Computed values

Compound, Space group, System, Functional, Remark, Result
YAg2GaAl, P4/nmm, "(100) surface, 6.2 Å film", r2SCAN, -, average distance from each atom to its closest neighbor 2.666 Å; geometric slab thickness excluding atomic radii 4.258 Å; shortest interatomic distance 2.522 Å
Sr5Se4Te, I4/m, -, PBEsol, -, heat of formation -2.0 eV atom⁻¹
Ta2O5, "Cmmm, No. 65", "Pd on the Ta site (Pd_Ta), 1 in 8", WC, doubtful: it includes the strain energy of another functional's geometry, ΔE_sub 11.2 eV
HfZrSSe3, P3m1, "I substituting for S (next to 3 Zr), 1 in 6", r2SCAN+D3(BJ), "doubtful: the moment doesn't fit the electron count, so bands are partly filled on this k-mesh", net μ_spin per cell 0.595 μ_B; largest atomic spin magnetic moment 0.099 μ_B
V2Se3, Cm, "(010) surface, 5.2 Å film", PBEsol, -, average distance from each atom to its closest neighbor 2.387 Å; geometric slab thickness excluding atomic radii 3.852 Å; shortest interatomic distance 2.279 Å
Pt4NaNi11, "Ama2, No. 40", far pair, r2SCAN, -, electronic density of states near the Fermi level (within about 0.4 eV) 1.031 states/eV per atom; spin polarization near the Fermi level -70.03 %; net μ_spin per cell 20.91 μ_B; largest atomic spin magnetic moment 0.989 μ_B; pair interaction energy (negative = attractive) 0.041 eV
α-Zn3V2O8, -, "Co on the Zn site (Co_Zn) (site 1 of 2), 1 in 6", PBEsol+DMFT, -, largest paramagnetic-state d-shell local moment at long times 2.833 μ_B; instantaneous d-shell moment (maximum over sites) 2.869 μ_B
ZrRuCoGa, "F-43m, No. 216", "(110) facet, 4.3 Å film", LDA, doubtful: it includes the strain energy of another functional's geometry, surface energy 2.1 J m⁻²
RaZnPF, "P4/nmm, No. 129", "(101) facet, 7.6 Å film", HSEsol+SOC, -, conduction band minimum below the vacuum level 2.7 eV
Hg3STe2, "I-4m2, No. 119", "(100) facet, 4.5 Å film", HSE06, -, conduction band minimum below the vacuum level 3.9 eV
CaZnGe, "P-6m2, No. 187", "(11-20) facet, 4.2 Å film", r2SCAN, -, work function 3.3 eV
BaRh2B2, "I4/mmm, No. 139", "(101) facet, 3.7 Å film", rMS-RPBEl, doubtful, electronic density of states near the Fermi level (within about 0.2 eV) 0.593 states/eV per atom